Simulation summary

compound  symmetry  case  experiment  functional  result
ReMoO6  P4/mmm  +2% biaxial strain in the (001) plane, other dimensions held  -  PBEsol  electronic density of states near the Fermi level (within about 0.2 eV) 0.166 states/eV per atom; E$_{strain}$ 20.43 meV/atom; ⟨σ$_{∥}$⟩ (tension positive) 11.91 GPa
cubic TiC  -  -  shear modulus 186 GPa (single crystal, 298 K, carbon-deficient, C/Ti 0.91), Young's modulus 451 GPa (NaCl type, 298 K), C11 500 GPa (cubic, single crystal, 298 K), C12 113 GPa (cubic, single crystal, 298 K)  PBEsol  electronic density of states near the Fermi level (within about 0.2 eV) 0.151 states/eV per atom; average electron speed at the Fermi level 5.561 10⁵ m/s; Hill shear modulus 190.6 GPa; Young's modulus E in the Hill approximation 461.9 GPa; elastic stiffness constant C$_{11}$ 557.2 GPa; elastic stiffness constant C$_{12}$ 121.6 GPa